HISS+SOC run on Ta4Pt5Pd in P4/mmm, +3% [100] uniaxial strain finished: calculated band gap = 0.00 eV
DFT (PBEsol) run on Ta2Mo4C3 in C2/m, under biaxial strain of -2.4% in the (001) plane finished: calculated band gap = 0.00 eV
DSH run on Ga2STe2 in Imm2, under biaxial strain of +1.5% in the (100) plane, other dimensions fixed finished: calculated band gap = 2.68 eV
DD-PBE0 run on C22H18O2 in P-1, pressure: 4 GPa finished: calculated band gap = 3.88 eV
hybrid DFT (HSE06) run on Ca2Si3O8 in C2/m finished: calculated band gap = 6.31 eV
hybrid DFT (HSE06) run on Li5AgCu in Imm2 (remark: doubtful: it relaxed to a cell whose proportions differ from the given one's by over 8%) finished: calculated band gap = 0.00 eV
N12 run on CoCu3In4 in P4/mmm finished: calculated band gap = 0.00 eV
rev-vdW-DF2 run on Sn4Si3 in R3m, under biaxial strain of +2% in the (0001) plane finished: calculated band gap = 0.00 eV
hybrid DFT (HSE06) run on Mg3Nb6O11 in P-3m1, +1.5% biaxial strain in the (10-10) plane, other dimensions held finished: calculated band gap = 1.22 eV
hybrid DFT (HSE06) run on Ti3Fe4Ga in P4/mmm finished: calculated band gap = 0.00 eV
DFT (LDA) run on ordered Mg0.25Cd0.5Hg0.25S0.25Te0.75 in Pm, lattice fixed to that of MgZn2HgSTe3 finished: calculated band gap = 0.31 eV
hybrid DFT (HSE06) run on PtNi7 in P-6m2, +0.5% uniaxial strain along [11-20] (remark: doubtful: the cell isn't fully relaxed) finished: calculated band gap = 0.00 eV
hybrid DFT (HSE06) run on Sc4AgNi2Li in R-3m finished: calculated band gap = 0.00 eV
rVV10 run on Zr4FeNiSb2 in Pm, lattice fixed to that of Zr4FeNiAs2 finished: calculated band gap = 0.00 eV
DFT (r2SCAN) run on HfTi2Se6 in C2/m, -1.6% biaxial strain in the (001) plane finished: calculated band gap = 0.00 eV
TASK run on TiSnZrS3Se3 in R3 finished: calculated band gap = 0.65 eV